crystal & space group & case & functional & remark & result \\
\hline
W-Ni-Cu compound WNi3Cu2 & #123 & - & PET-OMat-S (machine-learned potential) & - & compression modulus 189 GPa \\
potassium chloride KCl3 & #166 & - & PBEsol & without LO-TO splitting & highest optical phonon frequency at Γ 275 cm^-1 \\
Ba4Sn2SeS7 & #1 & - & HSE06 & doubtful: it includes the strain energy of another functional's geometry & ΔH_f -1.58 eV per atom \\
ZnHgSeTe & #156 & -1.5% isotropic strain within the (001) plane & PBEsol & without LO-TO splitting & highest optical phonon frequency at Γ 215 cm^-1 \\
scandium germanide Sc2Ge & #194 & - & HSE06 & without LO-TO splitting & highest optical phonon frequency at Γ 278 cm^-1 \\
titanium niobium nitride TiNbN & #129 & - & PBEsol & - & compression modulus 234 GPa \\
indium gallium antimonide InGa2Sb3 & #36 & - & PET-OMAD-S (machine-learned potential) & - & v_t (polycrystal) 2.005 km/s; Debye temperature derived from elastic moduli 213.2 K \\
MgZn3Se3Te & Pmm2 & - & TPSSh & - & calculated band-gap energy 2.08 eV \\
Sr-Au compound SrAu5 & #216 & - & PET-OMAD-S (machine-learned potential) & - & v_L (polycrystal) 3.192 km/s; v_t (polycrystal) 1.455 km/s; Debye temperature derived from elastic moduli 180.6 K \\
zirconium palladium antimonide Zr2PdSb3 & #115 & under biaxial strain of +3% in the (001) plane, other dimensions fixed & PET-OMat-S (machine-learned potential) & without LO-TO splitting & highest optical phonon frequency at Γ 164 cm^-1 \\
barium indium nitride BaInN & #129 & - & PET-OMAD-S (machine-learned potential) & - & maximum phonon frequency at Γ (simulation cell) 550.0 cm^-1 \\
Ca-Y-Ni compound CaYNi2 & #123 & lattice fixed to that of CaYPt2 & HSE06 & - & density of states N(E) averaged over approximately E_F ± 0.2 eV 0.517 states/eV per atom; Fermi-surface average of v_F 5.038 10⁵ m/s \\